Crystal, Space group, System, Theory, Electronic density of states near the Fermi level (within about 0.4 eV) [states/eV per atom]
trigonal ZrWC2, "P3, #143", "vanadium replacing Zr (6-fold site), sublattice concentration 1/9", HSE06, 0.281